formula & system & method & remark & initial-state average ICOHP of the back bonds to Ag left unbroken, for surface Ag that gains 1 added Br neighbors [eV] & mean ICOHP of the intact Ag–Ag back bonds after modification, for surface Ag bonded to 1 added Br [eV] \\
\hline
initially bare Ag(100), after adsorbing 3.0 Br per nm² & 1.33 nm² cell & r2SCAN+rVV10 & from a provisional projection & -0.65 & -0.63 \\